With DD-PBE0 on HSE06 geometries, we obtain for As on O's site in monoclinic ZrO2 (P21/c) (charge 0, spin 1/2, on the O site with 3 Zr at a mean 2.09 Å, about C1 symmetry, nucleus: O with 4 Zr at 2.18 to 2.27 Å, 2.81 Å from the atom with the most spin) (remark: this charge is never the stable one) an isotropic ¹⁷O hyperfine coupling a of -39.7 MHz, an axial ¹⁷O hyperfine coupling b (A∥ = a + 2b) of -9.97 MHz, a quadrupole coupling eQVzz/h of ¹⁷O of -0.56 MHz and a net spin on the atom (in its Voronoi cell) of 0.077 electrons.